Calculated properties

W in Pm-3n, Co_i migration; optB86b-vdW on r2SCAN geometries (remark: not checked against measurements; activation energies built on it missed their lab check); activation energy for migration in three dimensions: 0.55 eV
reaction Ir(Me-amd)(CO)* → Ir(CO)* + Me-amd* on Si-terminated IrSi(011) (axes b < a < c), Me-amd: N,N'-dimethylacetamidinate; harmonic transition-state theory on rev-vdW-DF2 (remark: this method missed its lab check on barriers); log₁₀ of the forward rate constant k_f (s⁻¹) at 200 °C: 6.4; log₁₀ of the forward rate constant k_f (s⁻¹) at 300 °C: 7.4; log₁₀ of the forward rate constant k_f (s⁻¹) at 400 °C: 8.1; lg(k_rev/s⁻¹) at 300 °C, site-normalised, unit coverages: 7.2
3C-SiC (F-43m) with Te on 1.56% of the Si sites (7.6×10²⁰ cm⁻³), periodic array of neutral dopants, at the undoped r2SCAN lattice, no spin-orbit coupling; TASK on r2SCAN geometries (remark: the same calculation in HSE06 missed its lab check); calculated ΔE_g on doping (host-like band edges): -0.117 eV
clean Mo(110) surface versus an a-SiO2 surface with 4.1 OH groups per nm², initial uptake of Mo(CO)6 after the inhibitor pivalic acid (100 Pa; a layer with a one-molecule gap in each cell wherever it stays), precursor at 10 Pa; transition-state theory on rev-vdW-DF2//r2SCAN+rVV10 (no better than guessing on published processes) (remark: this method missed its lab check on sticking probabilities; first steps on ideal surfaces, not a film's selectivity; one patch of a glass that a learned potential made; the slab has a lower form; this approach missed its lab check on selectivity; uptake on Mo(110) is rough; uptake on SiO2 may be too high); log10(R_Mo(110)/R_SiO2) for uptake at 150 °C: 14.0
amorphous indium gallium zinc oxide with an atomic ratio of In:Ga:Zn = 4:2:3, O atom (bonded to 4 In; to 3 In without the defect; 2.76 Å from the defect) at interstitial H (charge -1; as H on metal; nearest metals In at 1.8 Å, Zn at 2.3 Å, In at 2.8 Å, Zn at 3.0 Å and Zn at 3.1 Å); r²SCAN (remark: not checked against measurements; a learned potential made the glass; usually not the lowest form at this charge; without the cell's charged background, about 0.2 eV higher per unit of positive charge; with the core hole its sign may differ); initial-state chemical shift of the O 1s binding energy from its mean in the defect-free film: 0.19 eV; initial-state oxygen 1s core-electron binding energy minus that of the same atom without the defect: 0.37 eV
HfZrO4 in Pc, aluminum–vacancy complex (AlZr–VO), polar orthorhombic phase, Hf and Zr in alternate (001) planes, charge +2, spin 1/2, on the O site with 2 Hf and 2 Zr at a mean 2.19 Å, about C1 symmetry, nucleus: Hf with 7 O at 2.02 to 2.34 Å, 2.34 Å from the atom with the most spin; r2SCAN on HSE06 geometries; spin density integrated over the atom's Voronoi cell: -0.006 electrons
F-covered Si(111), reaction H2(g) + F* → H* + HF(g) (exchange with a surface group; the two bonds swap partners) at a surface Si atom, 1.15 nm² cell; HSE06-D3(BJ)//r2SCAN+rVV10 (remark: not checked against measurements); pre-reaction adsorption energy, negative when bound: -0.05 eV; reaction energy from separated reactants to separated products: 0.73 eV; energy change from separated reactants to products still adsorbed on the surface: 0.56 eV; desorption energy of the volatile product: 0.17 eV
neutral Br atom interacting with a neutral Lu atom in vacuum, lowest electronic state found, head-on collision, by centre-of-mass energy; scalar-relativistic Hartree-Fock (remark: not checked against measurements); r_min at 1000 eV: 0.674 Å; r_min at 3000 eV: 0.4968 Å
polar orthorhombic ZrO2 (space group 29) with cation-site Lu at 6.25% and compensating O vacancies on 1.56% of the O sublattice, (001) film at +2% biaxial strain, one quasi-random Zr30Lu2O63 cell, single domain, axis 1 the long one and 3 along the polarization as counted from fluorite; r2SCAN+rVV10 (remark: not checked against measurements); stiffness matrix element C11: 254 GPa; stiffness matrix element C22: 350 GPa; stiffness matrix element C33: 340 GPa; stiffness matrix element C23: 108 GPa; stiffness matrix element C13: 76 GPa; stiffness matrix element C12: 79 GPa
polar orthorhombic HfO2 (space group 29) with cation-site Mg at 3.12% and compensating O vacancies on 1.56% of the O sublattice, stress-free, one quasi-random Hf31MgO63 cell, single domain, axis 1 the long one and 3 along the polarization as counted from fluorite; HSE06 (remark: not checked against measurements); stiffness matrix element C44: 92 GPa; stiffness matrix element C55: 82 GPa; stiffness matrix element C66: 124 GPa
bond scission in adsorbed MoO(N(CH3)2) yielding the adsorbates MoO and N(CH3)2 on the Mo(111) facet; optB88-vdW//rev-vdW-DF2 (remark: this method puts whole depositions too far uphill); reaction energy for separately adsorbed reactants and products: 0.32 eV
ZrO2 in Pca21, substitutional antimony on the zirconium site (SbZr); r2SCAN with HSE06 band edges (remark: this method missed its lab check on levels); ZPL energy for hole capture by the -1 charge state: 2.94 eV; lattice reorganization energy λ (h⁺ capture, initial q = -1): 0.95 eV; ⟨ħω⟩ (h⁺ capture, initial q = -1): 63 meV; lower-bound estimate of the Huang–Rhys parameter S for hole trapping in charge state -1: 15.1; classical activation barrier to radiationless hole capture at a centre of charge -1: 1.04 eV; free-to-bound emission linewidth at room temperature (hole capture in charge state -1): 0.63 eV
Rh in Fm-3m, substitutional vanadium; RPBE + defect scattering theory; dilute-limit defect resistivity per at.%: 2.26 μΩ cm per at.%
bare Pt(111), tetrakis(dimethylamido)hafnium adsorbed on a full inhibitor layer of bis(dimethylamino)dimethylsilane (bound by SiMe2(NMe2)2 → SiC6H17N2* + ½ H2; 1.2 per nm²), less one molecule per cell,, 1.67 nm² cell; rev-vdW-DF2//r2SCAN+rVV10 (remark: not checked against measurements); energy of molecular adsorption, with negative values meaning bound: -2.65 eV
gas-phase reaction CH3CH(CH3)CH2CH(CH3)CH3 → CH3CH(CH3)CH2CHCH3 + CH3; r2SCAN+rVV10//PBE0-D3(BJ) (remark: not checked against measurements); ΔH_298K of reaction: 326.4 kJ/mol
wurtzite AlN, (0001) film at +2% biaxial strain, uniform polarization reversal through the layered hexagonal structure; r²SCAN (remark: the same calculation in r2SCAN+rVV10 missed its lab check; real films switch at far lower fields); theoretical intrinsic coercivity from the steepest slope of the polarization-reversal path, forward: 30.9 MV/cm; intrinsic coercive field for backward switching, from the steepest slope of the energy path: 30.6 MV/cm
tetragonal (P42/nmc) ZrO2 with Sr on 3.12% of the cation sites and Mo on 3.12% of the cation sites, stress-free, one quasi-random Zr30SrMoO64 cell; r2SCAN+rVV10; average volume per cation: 33.96 Å3
amorphous In-Zn oxide (In:Zn = 1:1), O atom (bonded to 3 In; 2.10 Å from the defect) at an O vacancy (charge +2; the missing O was bonded to 3 In and 1 Zn; nearest metals In at 2.1 Å, Zn at 2.5 Å, In at 2.6 Å, In at 2.6 Å and In at 3.5 Å); LAK on r2SCAN geometries (remark: such values missed their lab check; a learned potential made the glass; includes a lasting rearrangement of the glass); ¹⁷O C_Q: 4.32 MHz
individual H atom on the (0001) surface of Ru; transition-state theory on r2SCAN+rVV10 (remark: this method missed its lab check on barriers; the program warned about an electronic state); adatom hop rate per path along the easy diffusion direction at 25 °C: 6.1e+10 s⁻¹; adatom hop rate per path along the easy diffusion direction at 100 °C: 1.9e+11 s⁻¹; adatom hop rate per path along the easy diffusion direction at 250 °C: 6.7e+11 s⁻¹
zinc blende Al0.67Sc0.33N with Ca on 4.17% of the cation sites and O on 4.17% of the anion sites, stress-free, one quasi-random Al30Sc16Ca2N46O2 cell; r2SCAN+rVV10 (remark: not checked against measurements); a lattice parameter: 4.562 Å
diffusion of the interstitial Al along the Σ3 (112)[1-10] symmetric tilt grain boundary in rock-salt TiN; r²SCAN (remark: not checked against measurements); barrier height for diffusive migration along [1-10]: 2.38 eV
zinc-blende AlAs in F-43m, P on Al's site, neutral, 1e20 defects/cm³; PBEsol (partly with r2SCAN force constants) + T-matrix and Boltzmann transport (remark: the same calculation in r2SCAN missed its lab check; from a small supercell, whose images affect the defect strongly; the force constants are rough); average defect scattering rate of 0.5 THz phonons from mass contrast alone: 5.7e-05 ns⁻¹; average defect scattering rate of 1 THz phonons from mass contrast alone: 0.0011 ns⁻¹; average defect scattering rate of 1.5 THz phonons from mass contrast alone: 0.0073 ns⁻¹; average defect scattering rate of 2 THz phonons from mass contrast alone: 0.046 ns⁻¹; average defect scattering rate of 3 THz phonons from mass contrast alone: 0.27 ns⁻¹; average defect scattering rate of 4 THz phonons from mass contrast alone: 0.23 ns⁻¹
gas-phase dissociative electron attachment e⁻ + tfac → CH3C(O)CHCO + CF3⁻, parent molecule: the neutral radical of the trifluoroacetylacetonato ligand; ωB97M-V//ωB97X-D3(BJ) (remark: not checked against measurements); thermochemical threshold at 0 K: -0.62 eV
polar orthorhombic Hf0.5Zr0.5O2 (space group 29) with cation-site Sc at 6.25% and compensating O vacancies on 1.56% of the O sublattice, (001) film at +3% biaxial strain, one quasi-random Hf15Zr15Sc2O63 cell, uniform polarization reversal with oxygen crossing the cation planes, through Pbcm; r2SCAN+rVV10; mean anion displacement relative to the cations: 0.759 Å; effective anion charge averaged over the switching path: -2.10 e
Si0.5Ge0.5(100)-(2×1), with one H on each dimer atom, C atom (in CH3In; bonded to 3 H and In) of reacted InMe3 (split into CH3In (on Ge) and 2 × CH3 (on Si)), coverage 0.82 per nm²; PBEsol ΔSCF on r2SCAN+rVV10 geometries (remark: not checked against measurements; one random arrangement of the alloy; other products may be lower); C 1s binding energy shift with respect to C bound to 3 H and one In in gaseous trimethylindium: -1.10 eV
amorphous gallium-zinc oxide (5:1 Ga:Zn), O atom (neighbours Ga at 1.90 Å (which has 3 O), Ga at 1.91 Å (4 O), Ga at 1.92 Å (4 O); 3.18 Å from the defect) at an O vacancy holding one H (charge 0; as H on metal; the missing O was bonded to 3 Ga; nearest metals Ga at 1.7 Å, Ga at 1.8 Å, Ga at 2.4 Å, Ga at 3.4 Å and Ga at 3.7 Å); HSE06 on r2SCAN geometries (remark: not checked against measurements; a learned potential made the glass; this form is never the stable one in HSE06); ¹⁷O a_iso: -47.6 MHz; principal ¹⁷O hyperfine coupling constant of smallest magnitude: -37.6 MHz; principal value of A(¹⁷O) with the second-largest magnitude: -37.9 MHz; oxygen-17 principal hyperfine parameter A of largest magnitude: -67.2 MHz
ion-pair production in the gas phase (e + Rh(SiH3)(CO)4 → CO⁺ + Rh(SiH3)(CO)3⁻ + e); B2GP-PLYP-D3(BJ)//ωB97X-D3(BJ) (remark: not checked against measurements); thermochemical threshold at 0 K: 13.22 eV
amorphous InGaZnO4 of low density (5.24 g/cm³), Ga atom (bonded to 4 O at 1.85 to 1.97 Å), defect-free, quenched sample 1; r²SCAN (remark: such values missed their lab check; a learned potential made the glass); C_Q(⁷¹Ga): -22.0 MHz; electric field gradient asymmetry parameter: 0.67
ThCr2Si2-type SrPd2Sb2, r2SCAN structure; LAK; v_F (Fermi-surface average): 8.41 ×10⁵ m/s
amorphous gallium-zinc oxide (2:1 Ga:Zn), O atom (neighbours Ga at 1.81 Å (which has 4 O), Ga at 1.87 Å (5 O), Zn at 2.13 Å (4 O); 2.39 Å from the defect) at interstitial H (charge 0; as H on metal; nearest metals Zn at 1.8 Å, Zn at 1.9 Å, Zn at 2.8 Å, Zn at 3.1 Å and Ga at 3.3 Å); LAK on r2SCAN geometries (remark: a learned potential made the glass; this form is never the stable one in HSE06); ¹⁷O a_iso: -39.4 MHz; principal ¹⁷O hyperfine coupling constant of smallest magnitude: -29.7 MHz; principal value of A(¹⁷O) with the second-largest magnitude: -30.0 MHz; oxygen-17 principal hyperfine parameter A of largest magnitude: -58.4 MHz
first intermediate in the aqueous cleavage of the Si-O bond of SiH-O at a corner of the cage Si4O6, whose other corners bear H (a cluster model of hydrogen silsesquioxane) by water, 3 further explicit waters, in pure water, associative path; at this point: adduct; ωB97M-V/SMD//B3LYP-D4; Wiberg bond order between the central Si and the leaving O: 0.63; IAO net charge q(Si) of the central atom: 1.59 e; IAO atomic charge on the departing O atom: -1.00 e
Cr-doped monoclinic ZrO2 (P21/c) with Cr on 12.5% of cation sites and charge-compensating vacancies on 3.12% of O sites, stress-free, one quasi-random Zr28Cr4O62 cell; HSE06 (remark: not checked against measurements); pseudocubic short-axis length: 5.103 Å; intermediate pseudocubic lattice parameter: 5.181 Å; largest pseudocubic lattice parameter: 5.266 Å